{"formula": "elementary step Al(N(CH3)2)3* + RhCl(CO)2* → Al(N(CH3)2)3Cl* + Rh(CO)2* on RhAl(110) with mixed Al/Rh termination", "xc": "optB88-vdW//rev-vdW-DF2", "remark": "the same calculation in rev-vdW-DF2 missed its lab check", "activation barrier from the separately adsorbed reactants [eV]": 1.10}
{"formula": "F2 adsorbed on bare CoSi2(111), ending in a Si-Co-Si trilayer", "case": "coverage 0.91 per nm², reacted: split into 2 × F (on Si), 1 F-F bond opened", "xc": "rev-vdW-DF2", "shortest bond from adsorbate F to surface Si [Å]": 1.62}
{"formula": "Al2O3 (amorphous, 7.2 surface OH per nm²)", "case": "C atom (in C6H19AlN3; bonded to 3 H and N; C-N 1.48 Å; one of 2 alike) of reacted Al(NMe2)3 (turned into C6H19AlN3 (with H from the slab, on Al and O)), at a coverage of 0.90/nm²", "xc": "PBEsol ΔSCF on r2SCAN+rVV10 geometries", "remark": "not checked against measurements; one small patch, and a learned potential made the glass; the surface is metastable, as it has a lower form; other products may be lower", "core-level C 1s binding-energy shift (relative to C bonded to 3 H and N in gaseous Al(NMe2)3) [eV]": 0.71}
{"formula": "WSi2", "sg": "I4/mmm, #139", "case": "substrate-free layer, 0.68 nm thick, parallel to the (110) plane, 3 atomic planes, ordered array of 5.6 H adatoms per nm² on the upper surface, at 300 K, current flow in the [1-1-1] direction", "xc": "RPBE on rescaled r2SCAN geometries", "remark": "not checked against measurements", "ballistic conductance per width [G₀/nm]": 5.80, "ballistic conductance per cross-sectional area [×10¹⁵ S/m²]": 0.653, "ratio to the bulk's ballistic conductance per area": 4.10, "ratio to the bulk's conductivity (at the same constant relaxation time)": 1.81, "ratio to the clean film's ballistic conductance (along the same crystal direction)": 0.793}